First-principles data

Compound; Space group; Case; Theory; Remark; Result
VTaC2; P4/mmm, tetragonal; (110) facet, t_film = 8.6 Å; DFT (PBEsol); -; "mean distance to the nearest neighbour 2.061 Å; distance between the film's outermost nuclei 6.580 Å; shortest distance between two atoms 1.929 Å"
Hf3TiO8; C222; -; MACE-MPA-0 (machine-learned potential); -; volume 13.6 Å³/atom
TaW; Cmmm; -; DFT (PBEsol); -; "density of states within about 0.2 eV of the Fermi level 0.753 states/eV per atom; mean Fermi velocity 6.365 10⁵ m/s"
CaCu5-type Ni5La; P6/mmm, hexagonal; neutral nickel monovacancy (6-fold site), supercell of 36 atoms; DFT (PBEsol); -; "density of states within about 0.4 eV of the Fermi level 1.089 states/eV per atom; spin polarisation near the Fermi level -27.16 %; net spin moment of the cell 7.196 μB; largest spin moment on one atom 0.316 μB"
PtZrSn2S4Se4; -; free-standing 2D crystal; DFT (r2SCAN); -; electron affinity 5.38 eV
PdPtTe2Se2; Pm, monoclinic; phosphorus substituting for tellurium (next to 2 Pd and 1 Pt), 1 in every 8 substituted; DFT (r2SCAN); -; density of states within about 0.4 eV of the Fermi level 0.310 states/eV per atom
CrF2; P21/c; (001) surface, 4.7 Å film; DFT (PBE); -; net magnetic moment 1.33 μB/atom
Al6Ag; R-3, rhombohedral; -; EAM (force field); without LO-TO splitting; highest zone-center phonon frequency 270 cm-1